1. Sr3Pt4Ge2 in C2/m, (110) surface, 7.9 Å film: r2SCAN WF 3.17 eV